First-principles data

Compound; Symmetry; Case; Theory; Remark; Result
Ni₂Al₃; P-3m1, trigonal; C at a vacancy trap on the Al sublattice, energetically preferred site on the Al sublattice; r2SCAN meta-GGA; not checked against measurements; log10 of the vacancy concentration per host atom required to trap 50% of the C at 800 °C -8.4
HfB₂; P6/mmm, hexagonal; C at a vacancy trap on the B sublattice; r2SCAN meta-GGA; not checked against measurements; "log10 of the vacancy concentration per host atom required to trap 50% of the C at 100 °C -83.1; log10 of the vacancy concentration per host atom required to trap 50% of the C at 400 °C -46.2; log10 of the vacancy concentration per host atom required to trap 50% of the C at 800 °C -29.1"
Ta₅N₆; P6₃/mcm, hexagonal; C at a vacancy trap on the N sublattice; r2SCAN meta-GGA; "not checked against measurements; the real crystal is probably full of vacancies, unlike this ideal one"; "log10 of the vacancy concentration per host atom required to trap 50% of the C at 100 °C -72.0; log10 of the vacancy concentration per host atom required to trap 50% of the C at 400 °C -40.1; log10 of the vacancy concentration per host atom required to trap 50% of the C at 800 °C -25.3"